Simulation summary

Task: estimate the r2SCAN result for ordered AuCd0.5Zn0.5 in P4/mmm.
Answer: net magnetization 0.00 μB/atom

Q: What does r2SCAN+U give for MnNiCuO4 in P4_122?
A: The net magnetization is 0.57 μB/atom.